| Formula | Symmetry | System | Method | Remark | Result |
|---|---|---|---|---|---|
| interstitially incorporated Na in amorphous Ru$_{70}$Ta$_{30}$ | - | initially placed in the largest voids and relaxed, averaged over sites | DFT-r2SCAN | a learned potential made the glass | Bader effective charge of Na at its stable site, positive for electron loss 0.72 e; volume enclosed by the zero-flux surfaces around Na at its equilibrium site 6.5 Å3; atomic magnetic moment of Na at a local energy minimum 0 Bohr magnetons; d$_{min}$(Na–X) at rest, X = any neighbouring atom 2.57 angstrom |
| Cu2O | Pn-3m | Na on Cu's site next to a vacancy of Cu, charge -1, atom: Na with 4 O at 2.25 to 2.26 Å and 4 Cu at 2.82 to 2.83 Å, part of the defect | DFT-r2SCAN | - | Na Bader charge q (ground state) 0.85 e |
| an extra Na atom in amorphous Ta4N | - | relaxed from the largest voids, mean over sites | DFT-r2SCAN | a learned potential made the glass | Na Bader charge in the transition state for the lowest-barrier migration hop 0.69 e; Na Bader volume in the transition state for the lowest-barrier migration hop 6.9 Å3; local magnetic moment of Na at the transition state of the lowest-barrier jump 0 Bohr magnetons; shortest interatomic distance to Na at the saddle point of the minimum-barrier jump 2.40 angstrom |
| W | Pm-3n | Na migration by the vacancy mechanism, on W's site, paired with a vacancy of W | DFT-r2SCAN | - | Bader charge on Na in the most stable configuration 0.75 e; local magnetic moment on Na in the most stable configuration 0 Bohr magnetons; ΔV$_{rel}$ (ground state) -4.0 Å3; d$_{min}$(Na-W) in the lowest-energy configuration 2.69 angstrom |
| cubic purple plague | Fm$\bar{3}$m | vacancy-mediated sodium diffusion, substitutional on the Al site, paired with V_Al | DFT-r2SCAN | - | Bader charge on Na in the most stable configuration 0.78 e; local magnetic moment on Na in the most stable configuration 0 Bohr magnetons; ΔV$_{rel}$ (ground state) 6.9 Å3; d$_{min}$(Na-Au) in the lowest-energy configuration 2.68 angstrom; d$_{min}$(Na-Al) in the lowest-energy configuration 3.09 angstrom |